Calculated properties

BN [Fmm2, orthorhombic] by non-SCC DFTB+LJ (tight binding) (remark: doubtful: it includes the strain energy of another functional's geometry) -> total-energy difference E − E_P63/mmc 3.83 meV per atom
hcp Ag, starting from hexagonal close packing by revPBE (remark: doubtful: it includes the strain energy of another functional's geometry) -> total-energy difference E − E_P63/mmc 0.92 meV per atom
C [Fd-3m] by r2SCAN+rVV10 -> total-energy difference E − E_P63/mmc 67.46 meV per atom
HfN [F-43m] by r2SCAN+rVV10 (remark: doubtful: it includes the strain energy of another functional's geometry) -> total-energy difference E − E_P63/mmc 273.1 meV per atom